[r²SCAN+U] Sr2NiMoO6 (I4/m), (112) surface: specific surface energy = 1.19 J/m^2
[anisotropic Eliashberg theory in r²SCAN] intermetallic Ta7W5 (#123): Tc (anisotropic Eliashberg, r2SCAN) = 1.9 K